DFT results

[DFT-r2SCAN] La5Ni2As (lanthanum nickel arsenide) [#14]: volume = 27.4 Å³/atom
[DFT-HSE06] AuHfTiO5 (gold hafnium titanium oxide) [#2]: theoretical least direct gap = 1.44 eV, density = 8.15 g/cm³